DFT results

When SrMn2F6 (P-31m) is calculated with PET-OMat-S (machine-learned potential), the lowest optical phonon at the zone centre (negative if imaginary) is 96.93 cm⁻¹.
When TiTaZnC (R3m) is calculated with DFT (PBEsol), the lowest optical phonon at the zone centre (negative if imaginary) is 106.1 cm⁻¹.
We ran DFT (PBEsol) on Zn3SeTe2 (P6_3mc) and found that its lowest optical phonon at the zone centre (negative if imaginary) is 22.34 cm⁻¹.
We ran MACE-MPA-0 (machine-learned potential) on Pt2PdSi4 (R-3m) and found that its lowest optical phonon at the zone centre (negative if imaginary) is 56.05 cm⁻¹.
We ran PET-OMat-S (machine-learned potential) on HfCo6Ga5 (Cmmm) and found that its lowest optical phonon at the zone centre (negative if imaginary) is 104.1 cm⁻¹.
When ZrNb3Al2C2 (P3m1) is calculated with DFT (PBEsol), the lowest optical phonon at the zone centre (negative if imaginary) is 79.56 cm⁻¹.
We ran SevenNet-0 (machine-learned potential) on MgLaIrGe2 (I-4m2) and found that its lowest optical phonon at the zone centre (negative if imaginary) is 46.42 cm⁻¹.
We ran PET-OMat-S (machine-learned potential) on Mg7InSn2 (I4/mmm) and found that its lowest optical phonon at the zone centre (negative if imaginary) is 54.32 cm⁻¹.
We ran PET-MAD-S 1.6 (machine-learned potential) on W3Si4 (I4/mmm) and found that its lowest optical phonon at the zone centre (negative if imaginary) is 122.5 cm⁻¹.
When Mg2VI6 (C2/m) is calculated with rVV10, the lowest optical phonon at the zone centre (negative if imaginary) is 44.91 cm⁻¹.
When TaRu3Al2 (P4/mmm) is calculated with DFT (PBEsol), the lowest optical phonon at the zone centre (negative if imaginary) is 92.07 cm⁻¹.
When Sc5Ga2N7 (C2/m) is calculated with MACE-MPA-0 (machine-learned potential), the lowest optical phonon at the zone centre (negative if imaginary) is -60.29 cm⁻¹.
We ran PET-OMat-S (machine-learned potential) on CaCuIn (P-62m) and found that its lowest optical phonon at the zone centre (negative if imaginary) is 70.43 cm⁻¹.
We ran DFT (PBEsol) on Cu2In2Sb (C2/m) and found that its lowest optical phonon at the zone centre (negative if imaginary) is 56.98 cm⁻¹.
When La2NiAu2 (C2/m) is calculated with PET-OMat-S (machine-learned potential), the lowest optical phonon at the zone centre (negative if imaginary) is 35.33 cm⁻¹.
When Pd6Au5Al (Immm) is calculated with MACE-MPA-0 (machine-learned potential), the lowest optical phonon at the zone centre (negative if imaginary) is 51.50 cm⁻¹.
We ran SevenNet-l3i5 (machine-learned potential) on HfZr3S6 (C2/m) and found that its lowest optical phonon at the zone centre (negative if imaginary) is -38.38 cm⁻¹.
We ran DFT (PBEsol) on RhNi5Cu6 (P2/m) and found that its lowest optical phonon at the zone centre (negative if imaginary) is 98.49 cm⁻¹.
When Sc6PAs5 (C2/m) is calculated with DFT (PBEsol), the lowest optical phonon at the zone centre (negative if imaginary) is 119.0 cm⁻¹.
When Nb2MnSi2 (P4/mbm) is calculated with MACE-MPA-0 (machine-learned potential) (remark: not the ground state), the lowest optical phonon at the zone centre (negative if imaginary) is 86.62 cm⁻¹.
We ran PET-MAD-S 1.6 (machine-learned potential) on LaPdAuGe2 (P4/nmm) and found that its lowest optical phonon at the zone centre (negative if imaginary) is 51.81 cm⁻¹.
We ran PET-MAD-S 1.6 (machine-learned potential) on RbTl2F7 (Cmmm) and found that its lowest optical phonon at the zone centre (negative if imaginary) is -30.36 cm⁻¹.
When Zr2AgIn (P4/mmm) is calculated with PET-MAD-S 1.6 (machine-learned potential), the lowest optical phonon at the zone centre (negative if imaginary) is 87.50 cm⁻¹.
We ran SevenNet-l3i5 (machine-learned potential) on BaRhO6I (P312) and found that its lowest optical phonon at the zone centre (negative if imaginary) is 88.24 cm⁻¹.